First-principles data

According to PBEsol, the (11-20) surface of ScZrCu4Ga2 in P-6m2 (4.2 Å film) has a work function of 4.26 eV.
At the HSE06 level, Ga3AlN4 in Fmm2 shows a calculated widest gap near the Fermi level of 3.605 eV and a calculated gap between filled and empty levels of 3.605 eV. In experiments on Al0.25Ga0.75N (alloy), the optical gap is 4.2 eV (film, nanostructure, 10 K, approximate absorption edge, waveguide layer in GaN quantum dot heterostructure, photoluminescence excitation).
According to r²SCAN, P substituting for S (site 2 of 2) in ZnIn2S2Se2 in P1 (1 in 10) has a substitution energy of 2.08 eV.
At the HSE06 level, a neutral O vacancy in HCoO2 in R-3m (64-atom cell, from the pure elements) (remark: doubtful: it includes the strain energy of another functional's geometry) shows a defect formation energy of 3.37 eV.
At the SCAN level, neutral antisite Si on the C sublattice (Si_C) (next to 3 Si and 1 Sn) in SnSi4C3Ge2 in P3m1 (30-atom supercell, referenced to the pure elements) (remark: doubtful: it includes the strain energy of another functional's geometry) shows a defect formation energy of -1.08 eV.
At the LDA level, the (11-20) surface of Ti2InN in R-3m (6.1 Å film) shows a density of states within about 0.2 eV of the Fermi level of 0.718 states/eV per atom.
At the LDA level, a (001) slab of Mg4Co in C2/c (11.7-Å-thick slab) shows a work function of 2.82 eV.
According to r2SCAN+rVV10, Mn substituting for Y in Y3ScO6 in R-3 (16.7% Mn) has a net spin moment of the cell of 4 μB and a largest spin moment on one atom of 3.464 μB.